With HSE06, we obtain for interstitial Cu in zinc-blende GaP in F-43m a nearest-neighbour Cu–P distance, charge state +1 of 2.37 angstrom and a nearest-neighbour Cu–P distance, charge state 0 of 2.38 angstrom.